Simulation summary

- diamond cubic Si (Fd-3m), In on Si's site next to N on Si's site, charge 0, C3v symmetry, local vibrational mode: the only one, 2-fold degenerate: HSE06 at r2SCAN's lattice harmonic wavenumber for a supercell of 64 lattice sites with single-k-point sampling 573 cm⁻¹
- amorphous SiO2 film surface with an areal OH density of 4.1/nm², reaction O-H* + SiMe3Cl → O-SiMe3* + HCl (SiMe3Cl = chlorotrimethylsilane), supercell area of 1.45 nm²: optB88-vdW//r2SCAN+rVV10 (remark: r2SCAN+rVV10 missed its lab check on barriers; one patch of a glass that a learned potential made; the slab has a lower form) energy barrier with respect to the adsorbed state 1.54 eV, ETS relative to the separated reactants 0.47 eV
- 4H-silicon carbide, Rh-for-Si substitution, at the h site of Si, total magnetic moment 0 μ_B for q = +1 and 1 μ_B for q = 0: r2SCAN + one-dimensional multiphonon theory with HSE06 coupling (remark: other routes probably dominate; such values missed their lab check badly, and real capture can be far faster) direct MPE hole capture cross section at 300 K (initial charge 0) 2.4e-22 cm²
- gaseous benzotriazole, C atom (bonded to H and 2 C; C-C 1.38 to 1.40 Å), one molecule in free space: HSE06 ΔSCF on r2SCAN+rVV10 geometries binding energy Eb of the carbon 1s level with respect to the vacuum level on a scale anchored to one measured peak 290.62 eV, C 1s core-level shift with respect to C bound to 4 H atoms in gaseous CH4 -0.22 eV
- layered hexagonal ZnO doped with 66.7 cat% Mg, held flat, zero stress, one Mg32Zn16O48 special quasirandom structure (SQS): r2SCAN+rVV10 (remark: not checked against measurements) ΔE relative to wurtzite -32.5 meV per formula unit
- first intermediate in the aqueous cleavage of the Si-O bond of Si(OH)3-OSiH3 (a cluster model of SiO2) by HF2⁻ with NH4⁺, 3 further explicit waters, etchant at 1 mol/L, its parts already together, associative path; at this point: adduct: ωB97M-V/SMD//B3LYP-D4 bond order (Wiberg) of the Si–O linkage to the departing fragment 0.53, IAO partial charge of the central Si 1.90 e, partial charge on the leaving oxygen from intrinsic atomic orbital analysis -1.02 e, Wiberg bond order of the new Si–F bond 0.48
- Ag (Fm-3m), Au on Ag's site at the intrinsic stacking fault on (111): PBEsol on rescaled r2SCAN geometries (VASP) (remark: not checked against measurements) ΔE_seg (site adjacent to the fault plane, nearest position, negative = segregation favored) 0.004 eV, segregation energy at the lowest-energy site near the fault (negative = bound) -0.001 eV
- amorphous In-Ga-Zn-O (In:Ga:Zn = 1:2:1), Zn atom (with a share of the trapped electrons; neighbours O at 1.89, 1.98 and 2.04 Å; nearest metal Ga at 2.38 Å; 3.44 Å from the defect) at an O vacancy holding one H (charge -1; as H on metal; the missing O was bonded to 1 In, 2 Ga and 1 Zn; nearest metals Zn at 1.8 Å, In at 2.2 Å, Ga at 2.4 Å, Ga at 3.1 Å and Zn at 3.4 Å): r2SCAN (remark: not checked against measurements; a learned potential made the glass; it may ionize in a larger cell; metals trap two of the electrons, and in HSE06 such forms are almost never as stable as charge +1; without the cell's charged background, about 0.2 eV higher per unit of positive charge; with the core hole its sign may differ) initial-state Zn 1s core-level shift (CLS) from the mean Zn binding energy in the defect-free film 0.11 eV, initial-state Zn 1s core-level binding energy shift relative to the same atom in the defect-free structure 0.23 eV
- P21/c monoclinic phase of Hf0.5Zr0.5O2 with Gd dopants at 6.25% of cation sites and charge-neutralizing O vacancies at 1.56% of sites, epitaxial constraint: polar phase (001), biaxial strain +3%, orientation of lowest energy for this phase, 1 SQS, Hf15Zr15Gd2O63: PBEsol (remark: not checked against measurements) pseudocubic short-axis length 5.125 angstrom, second-longest pseudocubic lattice parameter 5.204 angstrom, long-axis lattice parameter of the pseudocubic cell 5.417 angstrom
- wet-etch reaction in which aqueous OH⁻ breaks the Si-Si bond of silicon modeled as a Si(OH)F2-SiH3 cluster, explicit solvation by 3 further H2O, 1 mol dm⁻³ etchant, by an associative mechanism: B3LYP-D4/C-PCM (remark: this method missed its lab check) increase in Gibbs energy at 25 °C across the pair of points setting the barrier in ωB97M-V 57.4 kJ/mol
- an isolated pair of neutral Rh and Pt atoms, lowest electronic state found, spin-unrestricted: scalar-relativistic r2SCAN Nα − Nβ at R = 0.4 Å 5, Nα − Nβ at R = 0.5 Å 1, Nα − Nβ at R = 0.6 Å 3, Nα − Nβ at R = 0.7 Å 3, Nα − Nβ at R = 0.8 Å 3, Nα − Nβ at R = 0.9 Å 3
- SbH⁺ formation from gas-phase SbHF (e⁻ + SbHF → SbH⁺ + F + 2e⁻): ωB97M-V//ωB97X-D3(BJ) (remark: not checked against measurements) 0 K thermochemical limit for the reaction 12.79 eV
- O_i in a-In-Ga-Zn-O (In:Ga:Zn = 3:2:1), at a site where it rests at charge 0 as a peroxide ion, with O bonded to Ga at 1.93 Å, In at 2.28 Å, and O bonded to In at 2.25 Å: DD-PBE0 (remark: a learned potential made the glass; not checked against measurements, and a related check on crystals missed; one site in one model; includes a lasting rearrangement of the glass) transition level ε(0/2-) measured down from the CBM 1.12 eV, transition level ε(0/2-) measured from the VBM 2.24 eV
- interstitial of In within the atomic layer of free-standing single-layer InSe: dielectric-dependent range-separated hybrid r2SCAN (remark: the defect holds the carrier little better than the perfect sheet does; such values missed their lab check) transition level ε(2+/+) measured from the VBM -0.15 eV, transition level ε(2+/+) measured down from the CBM 3.33 eV, ε(+2/+1) vs. vacuum -7.09 eV
- amorphous In-Ga-Zn-O (In:Ga:Zn = 2:1:1), Ga atom (bonded to 4 O at 1.82 to 1.90 Å), non-defective cell, melt-quench realization 4: LAK on r2SCAN geometries (remark: such values missed their lab check; a learned potential made the glass) ⁷¹Ga C_Q 21.0 MHz
- gallium nitride, F at an interstitial site, charge 0, spin 1/2, about Cs symmetry, nucleus: Ga with 4 N at 1.95 Å, 1.95 Å from the atom with the most spin, mean of 2 alike: PBEsol on HSE06 geometries (remark: this charge is never the stable one; the isotropic part lacks core polarization) isotropic hyperfine parameter a(⁶⁹Ga) -61.2 MHz, dipolar hyperfine coupling T(⁶⁹Ga) (A∥ = A_iso + 2T) -1.19 MHz
- antipolar orthorhombic (Pbca) Hf0.5Zr0.5O2 doped with 18.8 cat.% In, charge-compensated by oxygen vacancies on 4.69% of the O sites, zero stress, one Hf13Zr13In6O61 special quasirandom structure (SQS): r2SCAN+rVV10 (remark: not checked against measurements; the polar phase is strongly distorted; a more distorted form of the stress-free polar phase is lower) energy difference from the polar Pca2_1 phase, E − E(Pca2_1) -23.8 meV per formula unit
- clean monoclinic ZrO2(-111) slab, Cl atom (in Cl3Si; bonded to Si, and to Zr of the surface; one of 2 alike) of reacted SiCl4 (split into Cl3Si (on O and Zr) and Cl (on Zr)), adsorbed at an areal density of 0.75/nm²: r2SCAN on r2SCAN+rVV10 geometries (remark: other products may be lower) net Bader charge of the chlorine atom in the ground state -0.73 e, final-state Bader charge of Cl, including the core-hole charge 0.01 e, change in adsorbate Bader electron population from the ground state to the core-hole state (overestimates electron transfer) 0.17
- defect complex of an oxygen vacancy and an added nitrogen atom near the a-Al2O3/a-InGaZnO4 heterointerface, distance from interface 1 into the amorphous Al2O3: 1.2 Å: HISS (remark: one site in one model; includes a wider rearrangement of the stack; an unsure charge correction; the same calculation in HSE06 missed its lab check) (+4/+2) charge transition level above the VBM of amorphous InGaZnO4 1.66 eV
- •Ge≡Ge3 defect near the Al2O3/Ge(001) interface, 0.7 Å into the Ge from interface 1, the upper (001) face of Ge against Al2O3, total charge 0, reaction: Ge• + H2O → Ge-OH + H: LC-ωPBE + transition-state theory with a kT/h prefactor (remark: one path at one site in one model; the released atom ends up bonded, not free; not checked against measurements) common logarithm of the zero-point-corrected back-reaction rate in s⁻¹ at 125 °C 7.9, common logarithm of the zero-point-corrected back-reaction rate in s⁻¹ at 400 °C 10.2
- isolated Ir adatom at an Zn-alloyed A-type step edge on Ir(111) (Zn in alternate edge sites): transition-state theory on r2SCAN+rVV10 (remark: this method missed its lab check on barriers; the adatom is metastable, as it's lower once it enters or rearranges the surface; the added element's arrangement is assumed) rate constant k(25 °C) per path for descent of the step by hopping 1e-06 s⁻¹, rate constant k(100 °C) per path for descent of the step by hopping 0.0053 s⁻¹, rate constant k(250 °C) per path for descent of the step by hopping 88 s⁻¹, rate constant k(400 °C) per path for descent of the step by hopping 19000 s⁻¹
- free-standing monolayer h-BN with a four-atom hole (one N and its three neighbours) whose 6 rim atoms each carry one H, plus one adsorbed Sb atom: RPBE on r2SCAN+rVV10 geometries (remark: the same calculation in r2SCAN+rVV10 missed its lab check) binding energy at the most stable site, relative to the free atom (positive = bound) -0.09 eV, transition-state energy for penetration relative to the free atom 2.66 eV, lowest-energy-site energy with respect to an adatom on the pristine monolayer -0.02 eV, saddle-point energy for permeation through the sheet, relative to an adatom on the pristine sheet 2.54 eV
- Ga-doped rocksalt Al0.83Sc0.17N with 8.33% of the cation sites substituted, zero stress, one Al36Sc8Ga4N48 special quasirandom structure (SQS): r2SCAN (remark: the same calculation in r2SCAN+rVV10 missed its lab check) ΔE relative to wurtzite 300.7 meV per formula unit
- Al(C2H5)3(ads) + TiBr4(ads) → Al(C2H5)3Br(ads) + TiBr3(ads) on Al-terminated γ-TiAl(110): harmonic transition-state theory on optB88-vdW//rev-vdW-DF2 (remark: the same calculation in rev-vdW-DF2 missed its lab check on barriers; the saddle is only one stage's, and another may be higher; DFT didn't follow the whole path) log10 of the forward reaction rate per site in s⁻¹ at unit coverages and 200 °C 9.2, log10 of the forward reaction rate per site in s⁻¹ at unit coverages and 300 °C 10.1, log10 of the forward reaction rate per site in s⁻¹ at unit coverages and 400 °C 10.7, log₁₀(k_−1/s⁻¹), reverse step, per site with θ = 1 for each reacting adsorbate, T = 300 °C 10.4